Formula, System, Functional, Remark, Band position (harmonic approximation) [1/cm]
Q³ α-cristobalite SiO2(101) surface (4.9 SiOH nm⁻²), "band of the bend of OH bonded to Si (mixed with the Si-O stretch of OH bonded to Si; motion of the slab's own bonds; the lower in wavenumber of 2 such; one mode per cell) at the reacting site before the step O-SiMe3* + MoO2Cl2 → O-MoO2Cl* + SiMe3Cl (earlier: SiMe3(NMe2) binds at O-H and loses NMe2 as HNMe2), 1.6 nm² surface cell", DFT-PBEsol, such values missed their lab check in r2SCAN+rVV10, 874